Simulation summary

r²SCAN predicts that the (110) tetragonal RuTaO$_4$ surface in No. 109 has a surface energy of 1.53 J/m2. r2SCAN+U gives orthorhombic BaSm$_2$CoO$_5$ in No. 71 a density of 7.33 g/cm³ and an energy above competing phases of -31 meV/atom.